DFT results

formula  case  theory  remark  result
the reaction MoO2Br2* → MoOBr2* + O* on Mo(321) precovered with 10.8 O per nm²  1.11 nm² cell  r²SCAN+rVV10//rev-vdW-DF2  the same calculation in rev-vdW-DF2 missed its lab check on clean surfaces' barriers; the barrier may be too high, as the path starts above the reactants' lowest state; the saddle has no imaginary mode on a rigid slab; the surface itself rearranges; the layer rearranges into a higher form than its reference, and a lower one may exist  transition-state energy relative to the gas-phase reactant -2.76 eV; ETS(covered) − ETS(clean), both relative to the gas phase 4.20 eV
the reaction Al(CH3)3* → Al(CH3)2* + CH3* on Rh(211) precovered with 7.5 CH3 per nm²  1.07 nm² cell  r²SCAN+rVV10//rev-vdW-DF2  the same calculation in rev-vdW-DF2 missed its lab check on clean surfaces' barriers; the layer rearranges into a higher form than its reference, and a lower one may exist; the slab's lower magnetic state isn't used  transition-state energy relative to the gas-phase reactant 0.13 eV
reaction Ru(PhEt)(chd)* → Ru(cyclo[C(CH2CH2)CHCHCHCHCH])(chd)* + H* on Ru(10-15) precovered with 5.9 O per nm²  1.69 nm² cell, PhEt: ethylbenzene, chd: 1,3-cyclohexadiene  optB88-vdW//rev-vdW-DF2  the same calculation in rev-vdW-DF2 missed its lab check on clean surfaces' barriers; the layer rearranges into a higher form than its reference, and a lower one may exist; the search may have missed a lower arrangement of the layer  transition-state energy relative to the gas-phase reactant -2.59 eV
the reaction Al(EtCp)Cl2* → Al(EtCp)Cl* + Cl* on Al/Ru-terminated RuAl(110)  -  optB88-vdW//rev-vdW-DF2  the same calculation in rev-vdW-DF2 missed its lab check  transition-state energy relative to the gas-phase reactant -2.88 eV
dissociation of adsorbed CH3Cl into adsorbed CH3 and Cl on Cu(111)  -  RPBE//rev-vdW-DF2  -  transition-state energy relative to the gas-phase reactant 1.05 eV
the reaction SiH2Cl2* → SiHCl2* + H* on Si-terminated C54-TiSi2(111) precovered with 3.9 (Cp) per nm²  1.82 nm² cell  RPBE//rev-vdW-DF2  the layer has a lower arrangement that the search missed; the barrier may be too high, as the path starts above the reactants' lowest state; the surface itself rearranges; the layer rearranges into a higher form than its reference, and a lower one may exist; the saddle is mainly another motion than the bond's breaking  transition-state energy relative to the gas-phase reactant 2.03 eV
reaction Sc(Me-amd)Cp2* → Sc(CH3NC(CH3)NCH2)Cp2* + H* on Sc/Si-terminated ScSi(010) (axes c < a < b)  Me-amd: N,N'-dimethylacetamidinate  RPBE//rev-vdW-DF2  further bonds break past the saddle  transition-state energy relative to the gas-phase reactant 1.16 eV
the reaction SiH2Cl2* → SiH2Cl* + Cl* on Ni-terminated δ-Ni2Si(100) (axes b < a < c) precovered with 5.7 CO per nm²  1.05 nm² cell  optB88-vdW//rev-vdW-DF2  the same calculation in rev-vdW-DF2 missed its lab check on clean surfaces' barriers; the barrier may be too high, as the path starts above the reactants' lowest state; the saddle has no imaginary mode on a rigid slab; the layer rearranges into a higher form than its reference, and a lower one may exist; the barrier may be too low, as DFT didn't follow the whole path  transition-state energy relative to the gas-phase reactant -0.36 eV; ETS(covered) − ETS(clean), both relative to the gas phase 0.77 eV
reaction Co(EtCp)2* → Co(EtCp)* + (EtCp)* on Si-terminated CoSi2(111) precovered with 2.7 N(CH3)2 per nm²  supercell area of 1.49 nm²  RPBE//rev-vdW-DF2  -  transition-state energy relative to the gas-phase reactant 3.53 eV
RhCl(CO)2* dissociation to Rh(CO)2* + Cl* on the Al/Rh termination of RhAl(110), Cl-precovered at 5.9 nm⁻²  supercell area of 1.01 nm²  r²SCAN+rVV10//rev-vdW-DF2  the same calculation in rev-vdW-DF2 missed its lab check on clean surfaces' barriers; the saddle has no imaginary mode on a rigid slab  transition-state energy relative to the gas-phase reactant -2.24 eV
H elimination from adsorbed Si3H8 to adsorbed SiH3SiH2SiH2 on Si-terminated PtSi(011) (lattice axes b < a < c) carrying 5.1 F/nm²  supercell area of 1.58 nm²  optB88-vdW//rev-vdW-DF2  the same calculation in rev-vdW-DF2 missed its lab check on clean surfaces' barriers; any barrier to entering the layer is left out  transition-state energy relative to the gas-phase reactant -0.17 eV
dissociation of adsorbed I2 into 2 adsorbed I on Ni/Si-terminated NiSi(111) precovered with O at 13.0 atoms/nm²  supercell area of 1.16 nm²  r²SCAN+rVV10//rev-vdW-DF2  the same calculation in rev-vdW-DF2 missed its lab check on clean surfaces' barriers; the layer has a lower arrangement that the search missed; the surface itself rearranges; counts from the reactant's rearranged layer; the top may be too high, as its layer is in a higher form than the reactant's; may include a further rebuilding of the surface; any barrier to entering the layer is left out; only an estimate, as no saddle converged; the top lies below the separated reactants or products  transition-state energy relative to the gas-phase reactant -1.01 eV